{"compound": "(011)-oriented MnP-type nickel monosilicide surface", "space_group": "No. 62", "system": "slab: large", "method": "RPBE", "H adsorption energy (RPBE) [eV]": -0.47, "S adsorption energy (RPBE) [eV]": -0.88, "hydrogen adsorption energy minus sulfur adsorption energy calculated with the RPBE functional [eV]": 0.41}
{"compound": "CuAl", "space_group": "Pmma", "system": "(111) surface", "method": "r²SCAN", "surface energy γ [J/m²]": 1.1}
{"compound": "LiCuP2N4", "space_group": "C2221", "method": "r²SCAN", "density ρ [g/cm³]": 4.05, "decomposition energy ΔEd (compound minus competing phases) [meV per atom]": 64, "cohesive energy per atom [eV atom⁻¹]": 4.49}
{"compound": "orthorhombic ScSbS3", "space_group": "No. 62", "system": "point defect Mg(Sc)", "method": "the study of a defect (r²SCAN+rVV10, against HSE06's band edges)", "defect formation energy at mid-gap under the most favorable growth conditions [eV]": 0.30}
{"compound": "PdAlO2", "space_group": "R-3m", "system": "(01-12) surface", "method": "r²SCAN", "surface energy γ [J/m²]": 1.3}
{"compound": "TiRuTe", "space_group": "F-43m", "system": "(100) surface", "method": "r²SCAN+rVV10", "surface energy γ [J/m²]": 1.9}
{"compound": "chalcopyrite copper gallium diselenide", "method": "HSE06", "calculated band-gap energy [eV]": 1.4, "experimental value": "band gap = 1.68 eV (bulk)"}
{"compound": "La8Bi7IO32", "space_group": "P1", "method": "HSE06", "calculated band-gap energy [eV]": 1.0}
{"compound": "orthorhombic ZrO(SeO3)", "space_group": "No. 62", "method": "r²SCAN+rVV10", "density ρ [g/cm³]": 4.38, "decomposition energy ΔEd (compound minus competing phases) [meV per atom]": 18, "cohesive energy per atom [eV atom⁻¹]": 5.64}
{"compound": "(111)-oriented cubic Li3Fe4Ir8Si surface", "space_group": "No. 221", "method": "r²SCAN", "surface energy γ [J/m²]": 2.6}
{"compound": "Ca4SiTe2", "space_group": "Pnma", "system": "neutral Te vacancy", "method": "r²SCAN", "vacancy-induced change in total magnetic moment [μ_B]": 0.00}
{"compound": "monoclinic Lu8Hf3Se18", "space_group": "No. 5", "method": "r²SCAN+rVV10", "net magnetic moment μ [μ_B/atom]": 0.0}
{"compound": "(210)-oriented CsCl-type RhIn surface", "method": "r²SCAN+rVV10", "surface energy γ [J/m²]": 1.8}
{"compound": "cubic perovskite CsHgCl3", "method": "r²SCAN+rVV10", "net magnetic moment μ [μ_B/atom]": 0.0}
{"compound": "orthorhombic ZnAlPS", "space_group": "No. 29", "method": "r²SCAN", "B0 [GPa]": 82}
{"compound": "orthorhombic ScTi3Pt3AuGe4", "space_group": "No. 25", "method": "PBEsol", "volume per atom [Å³/atom]": 18}
{"compound": "orthorhombic cobalt monophosphide", "space_group": "No. 62", "method": "r²SCAN", "net magnetic moment μ [μ_B/atom]": 0.1}
{"compound": "Na2Tl5Ag3Mg2Hg2S14", "space_group": "C222", "system": "(100) surface", "method": "r²SCAN", "ionization energy [eV]": 5.1}
{"compound": "Ti2ReAl", "space_group": "Fm-3m", "system": "(221) surface", "method": "PBEsol", "surface energy γ [J/m²]": 2.5}
{"compound": "rhombohedral Pt7IrO15F", "space_group": "No. 146", "method": "HSEsol", "formation energy per atom [eV atom⁻¹]": -0.5}
{"compound": "monoclinic MgAl2SnP4", "space_group": "No. 7", "method": "HSE06", "calculated minimum direct band gap [eV]": 2.18, "calculated band gap with SOC [eV]": 2.02}
{"compound": "(001)-oriented orthorhombic Pd3As2Se4 surface", "space_group": "No. 61", "system": "slab: large", "method": "RPBE", "remark": "relaxed again to a volume 9% larger than its try's", "energy of adsorption of OH (GGA-RPBE) [eV]": 1.25, "energy of adsorption of OOH (GGA-RPBE) [eV]": 4.36, "E_ads(OH) − E_ads(OOH) (RPBE) [eV]": -3.1}
{"compound": "BaSn2As2", "space_group": "R-3m", "method": "rev-vdW-DF2", "exfoliation energy per unit area [meV/Å^2]": 36.2}
{"compound": "Hf3PdSb7", "space_group": "P21/m", "system": "(100) surface", "method": "RPBE", "H adsorption energy (RPBE) [eV]": 0.17}